{"formula": "layered hexagonal phase of AlN containing magnesium at 8.33% and zirconium at 8.33% of the cation sites, constrained to stay flat", "case": "Al40Mg4Zr4N48 SQS supercell, one configuration, coherent with wurtzite (0001) at -2% biaxial strain", "xc": "r2SCAN meta-GGA", "remark": "not checked against measurements", "energy above the wurtzite film [meV per formula unit]": 474.7}
{"formula": "HfO2/SiO2 gate stack on Si0.75Ge0.25(001) biaxially strained to Si", "case": "Si atom (bonded to 2 H at 1.48 to 1.50 Å, 1 O at 1.65 Å and 1 Ge at 2.38 Å; bonded to the added H; 0.3 Å into the amorphous SiO2 from the Si0.75Ge0.25/SiO2 interface at the channel's lower face) at interstitial H (charge -1; 1.3 Å into the amorphous SiO2 from the Si0.75Ge0.25/SiO2 interface at the channel's lower face) in a stack", "xc": "HSE06 ΔSCF", "remark": "atoms' shifts narrowly missed their lab check; one small model of the interface; the alloy is an ordered stand-in; the frozen core made Si's shifts 12% too large in test molecules", "E_B(Si 2p, with defect) − E_B(Si 2p, same atom without defect) [eV]": -0.34}
{"formula": "atomic O adsorbed on Ir(211) precovered with 1.6 (Cp) per nm²", "case": "1.82 nm² cell", "xc": "rev-vdW-DF2", "nearest surface Ir distance from adsorbate O [Å]": 1.92}
{"formula": "Si–Ge bond cleavage in SiH2(GeH3)-GeH3 (a cluster model of SiGe) by OH⁻ in aqueous solution", "case": "4 additional explicit H₂O, etchant at 1 mol L⁻¹, associative reaction path", "xc": "ωB97M-V/C-PCM//B3LYP-D4", "remark": "this method missed its lab check; ωB97M-V's barriers for Ge and SiGe are far above those from measured etch rates", "maximum Gibbs energy rise from the reactants or any minimum to a later transition state at 25 °C [kJ/mol]": 46.8, "log10 of the per-bond transition state theory rate in s⁻¹ at 25 °C in 1 M etchant": 4.6}
{"formula": "Mg at the Σ11 (113)[1-10] symmetric tilt grain boundary in bcc Mo", "case": "one solute atom per 0.99 nm²", "xc": "r2SCAN meta-GGA", "remark": "only its sign was checked against measurements", "change in ideal work of separation per segregant atom, Rice-Wang thermodynamic model, segregant remaining at its as-fractured site (negative if embrittling) [eV]": -0.53, "solute-induced change in work of separation, without solute migration to a more stable surface site [J m-2]": -0.09}
{"formula": "HCl on the Al/Ni-terminated (110) surface of NiAl at an initial H coverage of 12.8 atoms nm⁻²", "case": "supercell area of 0.94 nm²", "xc": "rev-vdW-DF2", "intramolecular Cl–H bond length of the adsorbed species [Å]": 1.31}
{"formula": "SiH3CH3* → SiH2CH3* + H*, Ni/Si-terminated NiSi(111), 1.9 Me-amd nm⁻² precoverage", "case": "1.54 nm² cell, Me-amd: N,N'-dimethylacetamidinate", "xc": "rev-vdW-DF2", "remark": "the search may have missed a lower arrangement of the layer", "Si–H distance in the transition state, breaking bond [Å]": 1.59, "TS imaginary mode frequency with a frozen slab (absolute value) [cm⁻¹]": 109, "Bader charge on the adsorbate in the transition state (net) [e]": -0.08, "ZPE difference between transition state and initial state [eV]": -0.02}
{"formula": "gaseous Cr(C12H15N)(CO)3 (C12H15N has SMILES C=CCN1CC(C)c2ccccc21)", "case": "from the crystal structure (P21/c, Z = 4, primitive cell)", "xc": "rev-vdW-DF2", "remark": "a free molecule wasn't fully relaxed", "permanent dipole moment [D]": 6.86, "d_avg(Cr–C) [Å]": 2.099}
{"formula": "InAlP2 (P-4m2) with S on 3.12% of the P sites (6.8×10²⁰ cm⁻³)", "case": "ordered alloy, periodic array of neutral dopants, at the undoped r2SCAN lattice, no spin-orbit coupling", "xc": "LAK on r2SCAN geometries", "remark": "not checked against measurements", "no. of mobile electrons per dopant atom": 1}
{"formula": "amorphous Ga-Zn oxide (Ga:Zn = 1:1)", "case": "O atom (bonded to 2 Ga and 2 Zn; 3.35 Å from the defect) at an O vacancy (charge 0; the missing O was bonded to 2 Ga and 1 Zn; nearest metals Ga at 1.4 Å, Zn at 1.8 Å, Ga at 2.0 Å, Zn at 3.1 Å and Zn at 3.2 Å)", "xc": "r2SCAN meta-GGA", "remark": "not checked against measurements; a learned potential made the glass; with the core hole its sign may differ", "initial-state O 1s core-level shift (CLS) from the mean O binding energy in the defect-free film [eV]": -0.38, "initial-state contribution to the O 1s binding energy shift, referenced to the same atom with no defect present [eV]": -0.18}
{"formula": "boron nitride", "sg": "F-43m", "case": "substitutional manganese impurity at the boron site, charge +2, spin 1, about Td symmetry, nucleus: B with 4 N at 1.56 to 1.57 Å, 3.63 Å from the atom with the most spin, mean of 6 alike", "xc": "r2SCAN on HSE06 geometries", "remark": "in a test radical the isotropic part was over 25% off the all-electron value", "isotropic component of the boron-11 hyperfine interaction [MHz]": 0.28, "A_dip(¹¹B) (A∥ = A_iso + 2A_dip) [MHz]": 0.60}
{"formula": "amorphous HfO2/amorphous InGaZn4O7 heterostructure", "case": "Ga atom (bonded to 3 O at 1.81 to 1.84 Å and 1 N at 1.91 Å; bonded to the added N; 4.9 Å into the amorphous InGaZn4O7 from the interface) at N on O's site with added H (charge 0; 6.8 Å into the amorphous InGaZn4O7 from the interface) in a stack", "xc": "r2SCAN ΔSCF on HSE06 geometries", "remark": "atoms' shifts narrowly missed their lab check; one small model of the interface", "core-level shift (CLS) of Ga 2p from its mean binding energy inside the pristine (defect-free) amorphous InGaZn4O7 [eV]": -0.53}
{"formula": "gallium phosphide", "case": "pair made of a vacancy on the gallium sublattice and a substitutional sulfur impurity at the phosphorus site, charge -1, spin 1/2, about Cs symmetry, nucleus: P with 3 Ga at 2.33 to 2.37 Å, with the most spin, mean of 2 alike", "xc": "PBEsol on HSE06 geometries", "remark": "the isotropic part lacks core polarization; in a test radical the isotropic part was over 25% off the all-electron value", "isotropic ³¹P hyperfine coupling constant [MHz]": 381, "³¹P dipolar HFC A_dip (A∥ = A_iso + 2A_dip) [MHz]": 88.7}
{"formula": "trigonal lithium niobate", "case": "substitutional cadmium impurity at the niobium site, best-case growth conditions for incorporation, μ_Cd = -1.44 eV and μ_Nb = -7.72 eV with the elemental standard states as zero", "xc": "r2SCAN with HSE06 band edges", "remark": "the defect may not keep this charge in a larger cell; not checked against measurements", "E_f(q = -4, E_F = E_VBM) [eV]": 14.96}
{"formula": "rutile GeO2 (P42/mnm) with Mo on 6.25% of the Ge sites (2.2×10²¹ cm⁻³)", "case": "periodic array of neutral dopants, at the undoped r2SCAN lattice, no spin-orbit coupling", "xc": "r2SCAN meta-GGA", "remark": "not checked against measurements; one dopant per cell can't show mixed charge states", "number of mobile carriers per dopant in the bands of the host": 0.00}
{"formula": "H-terminated Si(110) (one H per surface Si atom)", "case": "etch step (*Si)(*SiH)Si(OH)2 + HF(g) → (*Si)SiF(OH)2 + *SiH2 (HF breaking the Si-Si chain bond; once the site has reacted with 1 H2O), cell area 1.25 nm²", "xc": "transition-state theory on HSE06-D3(BJ)//r2SCAN+rVV10 with a ωB97M-V cluster correction", "remark": "r2SCAN+rVV10 missed its lab check on barriers", "log10 of the elementary-step rate per free surface site in s⁻¹ from the gas at p = 1 Torr and T = 25 °C": -18.0, "log10 of the elementary-step rate per free surface site in s⁻¹ from the gas at p = 1 Torr and T = 250 °C": -9.1, "log10 of the elementary-step rate per free surface site in s⁻¹ from the gas at p = 1 Torr and T = 600 °C": -4.3, "log10 of the forward rate constant (s⁻¹) at 25 °C, starting from the adsorbed reactant": -15.5, "log10 of the forward rate constant (s⁻¹) at 250 °C, starting from the adsorbed reactant": -3.5, "log10 of the forward rate constant (s⁻¹) at 600 °C, starting from the adsorbed reactant": 3.0}
{"formula": "indium arsenide", "sg": "F-43m", "case": "constant hydrostatic P = −2 GPa, tension ∥ [111], other σ_ij relaxed, σ and ε referenced to the state under P alone", "xc": "HSE06 on r2SCAN geometries", "remark": "on a coarse k-mesh that may miss the band edges", "band-gap energy at the highest point of the r2SCAN stress–strain curve [eV]": 0.00}
{"formula": "α-Al2O3", "sg": "R-3c", "case": "Ca on Al's site next to Si on Al's site, in its lowest form at each charge", "xc": "r2SCAN meta-GGA", "remark": "not checked against measurements", "relaxation volume at charge -2, Fermi level at the top of the valence band [Å3]": 21.9, "Ω_rel for q = -2 with E_F at the conduction-band minimum [Å3]": 6.0, "strain derivative of the defect formation energy, dE_f/dε, for biaxial tension in the (001) plane, q = -2, E_F at the VBM [meV/%]": -848, "strain derivative of the defect formation energy for uniaxial stress along [100] (tensile strain positive), charge state -2, E_F at the VBM, minimum over defect orientations [meV/%]": -327, "maximum strain derivative of the defect formation energy over orientations, uniaxial tension along [100], charge state -2, Fermi level at the VBM [meV/%]": -281}
{"formula": "gaseous S(OiPr)2", "case": "name: diisopropoxosulfur", "xc": "binary-encounter-Bethe (BEB) theory on G0W0 levels//ωB97X-D3(BJ)", "remark": "not checked against measurements", "total ionization cross section at an incident electron energy of 70 eV [Å²]": 24.4, "total ionization cross section at an incident electron energy of 100 eV [Å²]": 23.9, "total ionization cross section at an incident electron energy of 200 eV [Å²]": 19.1, "total ionization cross section at an incident electron energy of 500 eV [Å²]": 11.3, "total ionization cross section at an incident electron energy of 1000 eV [Å²]": 6.83}
{"formula": "gaseous AlCl2(hmds)", "case": "name: (bis(trimethylsilyl)amido)dichloroaluminium", "xc": "r2SCAN-D4//ωB97X-D3(BJ)", "remark": "this method's mean absolute error is over its lab check's limit", "ionisation energy (vertical) [eV]": 8.53}
{"formula": "amorphous 1:2:1 indium-gallium-zinc oxide", "case": "O atom (bonded to 1 Ga and 2 Zn; 2.97 Å from the defect) at an O vacancy (charge 0; the missing O was bonded to 2 Ga and 2 Zn; nearest metals Ga at 1.3 Å, Zn at 1.8 Å, Zn at 2.0 Å, Ga at 2.4 Å and Ga at 3.2 Å)", "xc": "HSE06 on r2SCAN geometries", "remark": "such values missed their lab check; a learned potential made the glass; includes a lasting rearrangement of the glass", "C_Q(¹⁷O) [MHz]": 4.81}
{"formula": "Si dangling bond with mixed Ge/O/Si backbonding near the interface of a HfO2/SiO2 stack on Si0.5Ge0.5(001) pseudomorphic to Si", "case": "0.7 Å into the Si0.5Ge0.5 from interface 1, the upper (001) face of Si0.5Ge0.5 against SiO2, total charge 0, reaction: among the atoms of Si• + H2S, a step that breaks Ge-Si, Hf-S and S-H and forms Si-H and Si-S", "xc": "RPBE", "remark": "one path at one site in one model; not checked against measurements", "initial-state energy relative to the isolated neutral dangling bond and gas-phase H2S [eV]": -0.21, "formation energy of the final state from the neutral dangling bond and gas-phase H2S [eV]": -0.27}
{"formula": "aqueous-phase Ge–Si bond scission by HF + H3O⁺ in the SiGe model cluster GeH(SiH3)(OH)-SiH3", "case": "3 additional explicit water molecules, 1 M preassociated etchant, direct pathway without adduct formation", "xc": "ωB97M-V/SMD//B3LYP-D4", "remark": "this method missed its lab check; the change with temperature is unreliable; ωB97M-V's barriers for Ge and SiGe are far above those from measured etch rates", "maximum Gibbs energy rise from the reactants or any minimum to a later transition state at 80 °C [kJ/mol]": 162.6, "log10 of the reaction rate per bond in 1/s from the Eyring equation at 80 °C with the preassociated etchant complex at 1 M": -11.2}
{"formula": "N on Si's site with added H near the interface of HfO2 on Si(001)", "case": "2.1 Å into the Si from interface 1, the upper (001) face of Si against HfO2", "xc": "HISS", "remark": "one site in one model; its depth differs with its charge; not checked against measurements", "energy released on binding a free H atom, with the defect in charge state +1 both before and after [eV]": 2.59, "binding energy referenced to a single H atom in vacuum (p-type limit with E_F at the Si VBM, positive for exothermic binding) [eV]": 3.61}